DFT results

## K2CdThTe4 (P2/m, no. 10)
PET-MAD-S 1.6 (machine-learned potential) results
shear modulus (Hill average): 16.43 GPa
Young's modulus (Hill average): 41.04 GPa
Poisson's ratio (Hill average): 0.249
longitudinal speed of sound in a polycrystal: 3.034 km/s
transverse speed of sound in a polycrystal: 1.754 km/s
elastic Debye temperature: 175.2 K

## CsKAgSb (Ama2, no. 40)
DFT-PBEsol results
shear modulus (Hill average): 6.45 GPa
Young's modulus (Hill average): 17.18 GPa
highest zone-centre vibration of the computed cell: 194.0 cm⁻¹
Poisson's ratio (Hill average): 0.332
longitudinal speed of sound in a polycrystal: 2.386 km/s
transverse speed of sound in a polycrystal: 1.198 km/s